Computed values

DFT (r2SCAN) run on hexagonal Ba₃RhC₃N₃ in P6₃/m finished: V/N = 22 Å3/atom
rMS-RPBEl run on tetragonal Y₂W in I4/mmm finished: V/N = 27 Å3/atom
PET-MAD-S 1.6 (machine-learned potential) run on TiW2Re4 in I4mm finished: V/N = 15 Å3/atom
DFT (r2SCAN) run on trigonal Cd₃Ga₃Si₂SbO₁₄ in P321 finished: V/N = 12 Å3/atom